Simulation summary

Formula  Space group  System  Theory  Remark  Result
the gas-phase dissociation TeH(NMe2)⁺ → Te(NMe2) + H⁺  -  -  ωB97M-V//ωB97X-D3(BJ)  not checked against measurements  dissociation energy D_0 8.44 eV
wurtzite OZn  -  complex formed by a Zn-site vacancy and substitutional Si on the Zn site, in the most stable geometry along its diffusion pathway  r²SCAN  a rival form or path lies close; not checked against measurements  relaxation volume in charge state 0 -3.4 Å^3
beta-N4Si3  P63/m, hexagonal  Si-site vacancy, charge -2, on the N site with 3 Si at 1.73 Å, atom: N with 2 Si at 1.62 to 1.63 Å, 1.9 Å from the defect  HSE06 ΔSCF on r2SCAN geometries  such values missed their lab check  N 1s core-level shift relative to the same site in the perfect crystal -3.61 eV; N 1s XPS chemical shift vs. the mean of all nitrogen sites in the defect-free crystal -3.51 eV
the gas-phase dissociative electron attachment e⁻ + SiH2BrI → SiHBrI + H⁻  -  -  r2SCAN-D4//ωB97X-D3(BJ)  not checked against measurements  thermochemical threshold Eth(0 K) 2.85 eV
As-terminated In0.5Ga0.5As(001)/Al2O3 heterostructure  -  As atom (bonded to 1 H at 1.52 Å, 1 Ga at 2.49 Å, 1 Al at 2.57 Å and 1 In at 2.79 Å; 1.0 Å into the In0.5Ga0.5As from the interface) in a stack  HSE06 ΔSCF  atoms' shifts narrowly missed their lab check; one small model of the interface; the alloy is an ordered stand-in  ΔEB(As 3d) referenced to the average line position inside the In0.5Ga0.5As 0.81 eV
ZrN  Fm-3m  interstitial H, most stable site, H next to 4 Zr and 4 N  r²SCAN  rough, from a coarse k-mesh  trace of the relaxation volume tensor 3.0 Å^3
monoclinic Ga2O3  -  substitutional Na on the Ga site, 4i Wyckoff site, 6 O neighbours, mean distance 1.99 Å  r²SCAN  -  nearest-neighbour Na–O distance, charge state 0 2.08 Å; magnitude of the Na displacement from its lattice site for defect charge 0 0.14 Å; nearest-neighbour Na–O distance, charge state -1 2.10 Å; magnitude of the Na displacement from its lattice site for defect charge -1 0.05 Å; nearest-neighbour Na–O distance, charge state -2 2.10 Å; magnitude of the Na displacement from its lattice site for defect charge -2 0.04 Å
Ru-substituted TaSi2(10-12) (Si-terminated, one Si → Ru, site depth 1.9 Å)  -  -  rev-vdW-DF2  -  z(Ru) − z(top atoms of clean surface) -1.84 Å; distance of Ru from the ideal lattice position 0.08 Å; shortest Ru–Si distance 2.53 Å; shortest Ru–Ta distance 2.57 Å; Bader effective charge of Ru -0.81 e; maximum displacement of the host atoms 0.15 Å
dissociative electron attachment to gas-phase GeBrI3 yielding GeI3⁻ + Br  -  -  PBE0-D3(BJ)//ωB97X-D3(BJ)  not checked against measurements  thermochemical threshold Eth(0 K) -0.78 eV
yttrium- and scandium-doped Pca2_1 Hf0.5Zr0.5O2 with the two dopants on 6.25% and 6.25% of the cation sites respectively and 3.12% of the O sites vacant for charge compensation  -  fully relaxed, one Hf14Zr14Y2Sc2O62 special quasirandom structure (SQS), single-domain, x_1 along the long axis and x_3 along P, with P referenced to fluorite  PBEsol  not checked against measurements; the polar phase is strongly distorted; functionals disagree widely  piezoelectric coefficient e33 1.09 C/m2
the gas-phase dissociative electron attachment e⁻ + Pt(OAc) → Pt + OAc⁻  -  -  ωB97M-V//ωB97X-D3(BJ)  not checked against measurements; a ground state's spin is unsure  thermochemical threshold Eth(0 K) -0.16 eV
splitting of chemisorbed CH3N(CH3)CH2CHN(CH2)CH3 into adsorbed CH3N(CH3)CH2CN(CH2)CH3 and a hydrogen adatom on Si-terminated NiSi2(111)  -  -  optB88-vdW//rev-vdW-DF2  not checked against measurements  reaction energy for separately adsorbed reactants and products -0.12 eV
Ti,C-codoped wurtzite Al0.67Sc0.33N with 2.08% of the cation sites occupied by Ti and 2.08% of the anion sites by C  -  0 GPa, Al31Sc16TiCN47 quasirandom supercell, single configuration  LDA  the same calculation in HSE06 missed its lab check  computed electronic band gap (counting any defect levels) 2.7 eV
clean TiN(100)  -  reaction HfCl3* → HfCl2* + Cl* (further dissociation; following HfCl4 → HfCl3* + Cl*; the grafted Hf is bonded to one N of the surface), periodic surface cell, 1.16 nm²  RPBE//r2SCAN+rVV10  not checked against measurements; its electronic state is in doubt  E_rxn 1.02 eV; ΔEr (product at best site found) 0.77 eV
surface reaction SiF2I2* → SiFI2* + F* on the Ni-terminated δ-Ni2Si(100) surface (axes b < a < c)  -  -  RPBE//rev-vdW-DF2  the path may rise further; only an estimate, as no saddle converged; further bonds break past the saddle  Ea from the adsorbed reactant 0.33 eV; transition-state energy relative to the gas-phase reactant -0.12 eV
P42/nmc-phase ZrO2 whose cation sites are 6.25% Y and whose O sites are 1.56% vacant, the vacancies compensating the dopant  -  +3% biaxial strain relative to the polar phase's (111) plane, lowest-energy orientation for this phase, one Zr30Y2O63 SQS cell  PBEsol  not checked against measurements; the tetragonal cell is distorted, and is tetragonal only on average  mean high-frequency relative permittivity 5.37
non-crystalline Hf2Si2O5N2  -  reaction Si-N + HF → Si-F + H-N of one molecule with one Si-N bond, attack at Si bearing 2 O and 2 N, one 1.7 Å bond chosen as representative, leaving N attached to 3 Si with its other bonds 122° and 123° from it  r2SCAN+rVV10  a learned potential made the glass; other bonds change too  ΔE_ZPE (free gas + empty glass → pre-reactive complex) 0.06 eV
a-InGaZnO (In:Ga:Zn = 2:1:1)  -  O atom (bonded to 2 In and 1 Ga; 3.20 Å from the defect) at an O vacancy (charge +2; the missing O was bonded to 2 In and 1 Ga; nearest metals In at 2.3 Å, Ga at 2.4 Å, In at 2.4 Å, In at 2.7 Å and Ga at 3.5 Å)  LAK on r2SCAN geometries  such values missed their lab check; a learned potential made the glass; includes a lasting rearrangement of the glass  C_Q(¹⁷O) 5.50 MHz
baddeleyite-type HfO2  -  complex formed by an O-site vacancy and substitutional Mg on the Hf site, charge +1, spin 1/2, on the O site with 3 Hf at a mean 2.08 Å, about C1 symmetry, nucleus: Hf with 7 O at 2.08 to 2.29 Å, 3.88 Å from the atom with the most spin  HSE06  this charge is never the stable one; the isotropic part lacks core polarization  ¹⁷⁷Hf principal hyperfine coupling constant (smallest in magnitude) -2.06 MHz; principal component of A(¹⁷⁷Hf) with the second-largest magnitude -2.15 MHz; ¹⁷⁷Hf principal hyperfine coupling constant (largest in magnitude) -2.27 MHz
the aqueous cleavage of the Si-N bond of Si(OH)2F-NHSiH3 (a cluster model of silicon nitride) by water  -  3 further explicit waters, in pure water, associative path  r2SCAN-D4/SMD//B3LYP-D4  this method missed its lab check  Gibbs energy change ΔG for forming the prereaction complex from the separated reactants at 25 °C 4.5 kJ/mol; G_rel of the 1st TS (forming Si–O bond, 25 °C, zero at separated reactants) 31.9 kJ/mol; relative Gibbs energy of intermediate 1 (adduct, 25 °C, separated reactants = 0) 22.8 kJ/mol; second-intermediate free energy referenced to the free reactants (adduct, 25 °C) 35.0 kJ/mol; relative Gibbs energy of the third transition state (hydrogen transfer, 25 °C, separated reactants = 0) 42.5 kJ/mol; G(INT3, adduct) − G(separated reactants) at 25 °C -0.9 kJ/mol
gaseous Cr(CO)5(PEt3)  -  -  ωB97M-V//PBE0-D3(BJ)  -  spin multiplicity 2S+1 of the electronic ground state 1
one Mo atom on free-standing monolayer 1H-MoSe2 with a vacancy of one Mo and three of its Se neighbours (cut from the upper face)  -  -  rev-vdW-DF2 on r2SCAN+rVV10 geometries  not checked against measurements; a lower path may be missing; leaving the opening costs more  penetration barrier from above, relative to the landing site 1.00 eV; activation energy for passing through the sheet from below, starting from the landing site 1.08 eV
B1 MgO with 4 substitutional Ba on the Mg sublattice per 16-formula-unit supercell  -  single quasirandom supercell with P1 symmetry at zero stress, pseudocubic axes a, b, c from shortest to longest  LDA  not checked against measurements; the rock-salt cell is probably only metastable; the rock-salt cell is partly reconstructed  unit-cell dimension a 4.565 Å; cell parameter along the b axis 4.671 Å; cell length c 4.702 Å; Vf.u. 25.03 Å^3; max. cell-angle deviation from 90° 2.2 degrees
Ir(111) with 3.9 O per nm² on its terrace  -  etch step *IrO2 + *O → IrO3(g) (the Ir is an adatom, and takes O from the terrace), 1.02 nm² cell  r2SCAN+rVV10  its electronic state is in doubt  Bader atomic charge of the reacting oxygen atom in the transition-state structure -0.82 e